DFT results

NpCdTlCl₆ (P-31c, no. 163) was studied in r2SCAN+rVV10, where its formation energy from the elements equals -1.8 eV per atom. Within HSE, SnCuBaAs₂ (C2/m, no. 12) is found to have a theoretical band gap in the presence of spin-orbit coupling of 0.00 eV. Within r2SCAN + spin-orbit coupling, GeI2 (R-3m) is found to have a magnitude of the valence-band spin splitting of 0.00 meV, a spin-splitting coefficient αVB of 0.00 eV Å, a SOC-induced conduction-band spin splitting of 0.00 meV and a conduction-band spin-splitting constant α of 0.00 eV Å. Within r²SCAN, Ba3TiO5 (I4/mcm) is found to have a B/G ratio of 1.98, a longitudinal elastic wave velocity (vl) of 4.73 km/s, a transverse speed of sound of 2.60 km/s, a Debye-averaged speed of sound of 2.90 km/s, a Debye temperature θD of 331 K and a minimum lattice contribution to the thermal conductivity of 0.81 W/m·K.